According to r2SCAN+SOC, Ta2W4Nb in R-3m (remark: doubtful: the average over energy may be far from the value at the Fermi level itself, and can even change the other way) has a density of electronic states g(E) within roughly 0.2 eV on either side of the Fermi level of 0.602 states/eV per atom.

According to r2SCAN, PdRhTi$_{4}$ in P4/mmm has a density of electronic states g(E) within roughly 0.2 eV on either side of the Fermi level of 0.619 states/eV per atom, a directionally averaged bare plasma frequency of 3.827 eV, a bare in-plane plasma frequency ω$_{p}$,ab of 4.214 eV, a c-axis unscreened plasma energy of 2.903 eV, a ρ$_{0λ}$ averaged over transport directions of 13.52 10⁻¹⁶ Ω m² and a (ρλ)_ab of 11.11 10⁻¹⁶ Ω m².

At the r2SCAN-L level, C$_{2}$NbTaTi$_{2}$ in P3m1 shows a density of electronic states g(E) within roughly 0.2 eV on either side of the Fermi level of 0.970 states/eV per atom.

At the r2SCAN level, F$_{6}$GaPt in C2/m (remark: doubtful: the average over energy may be far from the value at the Fermi level itself, and can even change the other way) shows a density of electronic states g(E) within roughly 0.2 eV on either side of the Fermi level of 0.683 states/eV per atom.